First-principles data

Compound & Space group & System & Method & Remark & Result \\
\hline
Ca₂Ni₄InSb₃ & P4̄m2 & point defect Vac(Ca)⁰, 30-atom supercell & r2SCAN & - & electronic density of states near the Fermi level (within about 0.4 eV) 0.558 states/eV per atom \\
MnFe₂Si & Fm3̄m & point defect In(Fe), 12.5% In substitution & r2SCAN & - & electronic density of states near the Fermi level (within about 0.4 eV) 0.766 states/eV per atom; spin polarization around the Fermi energy -23.04 %; total spin moment per cell 24.81 μB; largest local spin magnetic moment μ_spin 2.903 μB \\
Ta3NbCo8 & P3m1 & Cu substituting for Co (site 3 of 4), 1 in 24 & PBEsol & - & electronic density of states near the Fermi level (within about 0.4 eV) 1.406 states/eV per atom; spin polarization around the Fermi energy -4.69 %; largest local spin magnetic moment μ_spin 0.636 μB \\
Ag₉ZnAl₂ & P4/mmm & point defect Pt(Ag) (site 3 of 4), on 1 of 18 sublattice sites & rev-vdW-DF2 & - & electronic density of states near the Fermi level (within about 0.4 eV) 0.310 states/eV per atom \\
Ca₃Cu₂Ni₂As₄ & P3̄m1 & point defect Hf(Ca) (next to 6 As and 6 Cu), on 1 of 9 sublattice sites & HSE12s & - & electronic density of states near the Fermi level (within about 0.4 eV) 0.325 states/eV per atom \\
Rh₃CuAl₂ & P4/mmm & - & BEEF-vdW & - & electronic density of states near the Fermi level (within about 0.4 eV) 0.576 states/eV per atom \\
Mg₂Rh₅CoB₂ & P4/mbm & - & PBEsol & - & electronic density of states near the Fermi level (within about 0.4 eV) 0.567 states/eV per atom; spin polarization around the Fermi energy -34.56 %; largest local spin magnetic moment μ_spin 2.034 μB \\
Cd₄Ge₄As₇P & R3m & - & r2SCAN & - & electronic density of states near the Fermi level (within about 0.4 eV) 0.234 states/eV per atom \\
Mg₃WPt₁₂ & P4/mmm & - & r2SCAN & - & electronic density of states near the Fermi level (within about 0.4 eV) 0.659 states/eV per atom \\
YAg₅ & F4̄3m & point defect Zn(Ag) (6-fold site), on 1 of 20 sublattice sites & HSE06 & - & electronic density of states near the Fermi level (within about 0.4 eV) 0.417 states/eV per atom \\
Sc₄AuGa₃ & P4/mmm & point defect Li(Au), on 1 of 4 sublattice sites & r2SCAN & - & electronic density of states near the Fermi level (within about 0.4 eV) 0.563 states/eV per atom \\
Sc₂IrPt₃ & R3̄m & - & r2SCAN & - & electronic density of states near the Fermi level (within about 0.4 eV) 0.845 states/eV per atom; polycrystalline shear modulus in the Voigt-Reuss-Hill approximation 84.62 GPa; Young's modulus (Voigt–Reuss–Hill average) 223.3 GPa; elastic stiffness coefficient c11 334.6 GPa; elastic stiffness coefficient c12 155.5 GPa; elastic stiffness coefficient c13 132.5 GPa \\
fluorite-type PtSn₂ & Fm3̄m & point defect W(Pt), on 1 of 8 sublattice sites & r2SCAN & - & electronic density of states near the Fermi level (within about 0.4 eV) 0.390 states/eV per atom \\
Hf₂Ta₃NbC₆ & P1̄ & - & MS-B86bl & - & electronic density of states near the Fermi level (within about 0.4 eV) 0.280 states/eV per atom \\
Sc6SbSe5 & C2/m & S substituting for Se (site 1 of 3), 1 in 20 & BEEF-vdW & - & electronic density of states near the Fermi level (within about 0.4 eV) 0.583 states/eV per atom \\
La₄Cu₃S₄O₄ & Fmm2 & point defect Vac(O)⁰ (site 2 of 2), 30-atom supercell & HISS & - & electronic density of states near the Fermi level (within about 0.4 eV) 0.000 states/eV per atom \\
P-Ti₃AlC & - & point defect Nb(Al), 25% Nb substitution & mBEEF & - & electronic density of states near the Fermi level (within about 0.4 eV) 0.675 states/eV per atom \\
Ba₂Ru₃O₁₀ & P1̄ & point defect Vac(O)⁰ (site 2 of 4), 30-atom supercell & r2SCAN & - & electronic density of states near the Fermi level (within about 0.4 eV) 0.523 states/eV per atom \\
Nb₄PtRh₁₁ & I4/mmm & - & rev-vdW-DF2 & doubtful: the average over energy may be far from the value at the Fermi level itself, and can even change the other way & electronic density of states near the Fermi level (within about 0.4 eV) 0.614 states/eV per atom \\
Ni₃Sb₂As₂ & P2₁/c & - & PBEsol & - & electronic density of states near the Fermi level (within about 0.4 eV) 0.509 states/eV per atom \\
MnPd12Sb3 & P4/mmm & - & r2SCAN & - & electronic density of states near the Fermi level (within about 0.4 eV) 0.398 states/eV per atom; spin polarization around the Fermi energy -4.64 %; largest local spin magnetic moment μ_spin 4.200 μB \\
SrPt₅ & P6/mmm & point defect Arᵢ⁰, 36-atom supercell & LAK & - & electronic density of states near the Fermi level (within about 0.4 eV) 0.618 states/eV per atom \\
Ir2PbGe & Pmc21 & - & r2SCAN-L & - & electronic density of states near the Fermi level (within about 0.4 eV) 0.497 states/eV per atom \\
Ti₃ZnN & P6₃/mmc & point defect Hᵢ⁰, 30-atom supercell & HSE12s & - & electronic density of states near the Fermi level (within about 0.4 eV) 0.271 states/eV per atom \\
GeSi₂C₂Sn & P6₃mc & point defect Sn(Ge)⁰, 36-atom supercell & PBEsol & - & electronic density of states near the Fermi level (within about 0.4 eV) 0.179 states/eV per atom \\
WRuNi₂ & P4/mmm & point defect Ni(Ru)⁰, 32-atom supercell & HISS & - & electronic density of states near the Fermi level (within about 0.4 eV) 0.561 states/eV per atom \\
PdF₃ & P321 & - & HSE06 & - & electronic density of states near the Fermi level (within about 0.4 eV) 0.258 states/eV per atom \\
Mg₅LaAg₄ & P4/mmm & - & r2SCAN & - & electronic density of states near the Fermi level (within about 0.4 eV) 0.426 states/eV per atom \\
AlB₂ & P6/mmm & - & optB88-vdW & - & electronic density of states near the Fermi level (within about 0.4 eV) 0.125 states/eV per atom \\
Si4C & I41/amd & P substituting for Si (next to 2 C), 1 in 40 & PBEsol & - & electronic density of states near the Fermi level (within about 0.4 eV) 0.150 states/eV per atom \\
ZrNbRu₂ & P4/mmm & - & HSE06 & - & electronic density of states near the Fermi level (within about 0.4 eV) 0.679 states/eV per atom \\
Mg3Au12In & P4/mmm & - & r2SCAN & - & electronic density of states near the Fermi level (within about 0.4 eV) 0.306 states/eV per atom \\